formula & symmetry & functional & remark & m$_{e}$* [m0] \\
\hline
zinc hafnium titanium nitride Zn$_{3}$HfTi$_{2}$N$_{6}$ & C2/m & DFT-r2SCAN & doubtful & 0.77 \\